gas-phase dissociation Se(NEtMe)(OH) → Se(NEtMe) + OH by r²SCAN-D4//ωB97X-D3(BJ) (remark: not checked against measurements) → bond dissociation energy at 0 K 2.46 eV
removal of one oxygen atom from an isolated PbOCl2 molecule to leave PbCl2 by ωB97M-V//ωB97X-D3(BJ) (remark: not checked against measurements) → bond dissociation energy at 0 K 0.82 eV